Calculated properties

Formula & Space group & Method & Elastic stiffness coefficient c13 [GPa] & Elastic stiffness coefficient c33 [GPa] & Elastic stiffness coefficient c44 [GPa] & Highest spin moment of any atom [μB] \\
\hline
VBa₂SbO₆ & P4/mmm & DFT-PBEsol & 91.33 & 271.6 & 99.88 & 1.301 \\